Calculated properties

When Al3Se2S (space group Immm) is calculated with PET-MAD-S 1.6 (machine-learned potential), the polycrystalline shear modulus in the Voigt-Reuss-Hill approximation is 36.38 GPa, the aggregate Young's modulus Y (VRH) is 92.22 GPa, the Poisson's ratio (Voigt–Reuss–Hill average) is 0.267, the polycrystalline longitudinal sound velocity is 5.349 km s⁻¹, the polycrystalline transverse sound velocity is 3.014 km s⁻¹ and the θD from the mean sound velocity is 375.9 K.
We ran PBEsol on CuMnO2 (space group P-1) and found that its net magnetic moment μ is 0.00 μ_B/atom.